Simulation summary

Sc3IrGa3Ge2 (P-62m) by r²SCAN → 11 component of the elastic stiffness tensor in Voigt notation 190 GPa, 12 component of the elastic stiffness tensor in Voigt notation 63.8 GPa, 13 component of the elastic stiffness tensor in Voigt notation 73.7 GPa, 33 component of the elastic stiffness tensor in Voigt notation 219 GPa, 44 component of the elastic stiffness tensor in Voigt notation 89.7 GPa